{"compound": "monoclinic ZrO₂", "space_group": "P2₁/c", "system": "Ta–Cl defect pair (Ta_Zr–Cl_O), q = -1, S = 1/2, 3-fold coordinated O site with a mean Zr–O distance of 2.09 Å, approximate C1 symmetry", "method": "r²SCAN on HSE06 geometries", "remark": "this charge is never the stable one", "net spin on all the Cl atoms [electrons]": 0.03, "net spin on all the O atoms [electrons]": 0.23, "net spin on all the Ta atoms [electrons]": 0.67, "net spin on all the Zr atoms [electrons]": 0.07}